Calculated properties

formula, theory, "Sc–C bond distance (reacting bond, first reactant) [Å]", MBO of the reacting Sc–C bond in reactant 1, Sc Hirshfeld charge (first reactant) [e], internuclear distance of the reacting Al–Cl bond in the second reactant [Å], MBO(Al–Cl) for the reacting bond in the second reactant, Hirshfeld charge at the Al center of the second reactant [e]
gas-phase ligand exchange ScCp2Cl + AlCl3 → ScCpCl2 + AlCpCl2, ωB97X-D3(BJ), 2.44, 1.82, 0.44, 2.07, 1.27, 0.54